{"compound": "monoclinic hafnium oxide", "system": "Ti at the Hf position neighboring Si at the Hf position, charge +1, spin 1/2, about C1 symmetry, nucleus: Hf with 7 O at 2.05 to 2.23 Å, 3.71 Å from the atom with the most spin", "method": "HSE", "remark": "a lower, rearranged state exists; the isotropic part lacks core polarization", "¹⁷⁷Hf HFC principal value A_ii (lowest in magnitude) [MHz]": -7.77, "¹⁷⁷Hf A-tensor eigenvalue of intermediate magnitude [MHz]": -8.35, "¹⁷⁷Hf principal hyperfine coupling constant (largest in magnitude) [MHz]": -8.74}